According to DFT-r2SCAN, Fe9Rh4Pd3 in No. 221 has a net magnetization of 2.1 Bohr magnetons per atom.
At the DFT-r2SCAN level, Na15CaIn4O9F11 in No. 6 shows a net magnetization of 0.0 Bohr magnetons per atom.